Computed values

LuPtGe (Pnma), r2SCAN structure, axes b < a < c by r2SCAN with spin–orbit coupling + Boltzmann transport with a constant mean free path (remark: the same calculation in r2SCAN missed its lab check; so anisotropic that a polycrystal's value can lie far from the mean) -> weak-field ordinary Hall coefficient at 295 K with the magnetic field along the a axis 3.27 ×10⁻¹⁰ m³/C, ordinary low-field Hall coefficient R_H for B ∥ b at 295 K (negative for electrons) 1.63 ×10⁻¹⁰ m³/C, ordinary Hall resistivity per unit field ρ_H/B at 295 K for weak B along c (negative for electron-like conduction) 2.26 ×10⁻¹⁰ m³/C, 295 K ordinary Hall coeff. (low field, avg. over directions, − for electrons, + for holes) 2.39 ×10⁻¹⁰ m³/C
gas-phase DEA reaction InH₂I + e⁻ → InHI⁻ + H by r2SCAN-D4//ωB97X-D3(BJ) (remark: not checked against measurements) -> thermodynamic threshold energy at 0 K 0.54 eV